Task: estimate the PET-OMat-S (machine-learned potential) result for Ti2CrAg (P4/mmm).
Answer: isotropic shear modulus μ (Hill approximation) 32.60 GPa, isotropic Young's modulus in the Voigt–Reuss–Hill (VRH) scheme 89.63 GPa, stiffness matrix element C11 197.4 GPa, stiffness matrix element C12 81.54 GPa, stiffness matrix element C13 98.41 GPa and stiffness matrix element C33 136.2 GPa